First-principles data

crystal, space group, system, method, surface energy per unit area [J/m2]
Hf10NiSnSb4, I422, "(111) surface, no spin", r2SCAN, 1.7
TaNb6W3(31-1) surface, #11, -, r2SCAN, 2.6
YNiAl(20-21) surface, #189, spin-unpolarized, r2SCAN, 1.5
Sr2BeSi2O7(130) surface, #15, -, r2SCAN, 1.1